Computed values

Task: estimate the MS1 result for the (010) surface of Cs2CaCd2S4 (space group C2/m) (6.3 Å film) (remark: doubtful: the cell's symmetry or starting geometry may have kept it from a lower structure).
Answer: computed smallest direct gap 1.590 eV